Computed values

Compound & System & Theory & Remark & Interaction energy (1 Å apart) [eV] & Interaction energy (1.1 Å apart) [eV] & Interaction energy (1.2 Å apart) [eV] & Interaction energy (1.3 Å apart) [eV] & Interaction energy (1.4 Å apart) [eV] & Interaction energy (1.5 Å apart) [eV] \\
\hline
free pair of neutral vanadium and rhenium atoms & zero of energy at infinitely separated atoms, lowest electronic state obtained & scalar-relativistic LDA & not checked against measurements; lacks spin-orbit coupling, which matters here & 118.3 & 66.25 & 34.93 & 16.08 & 5.013 & -1.215 \\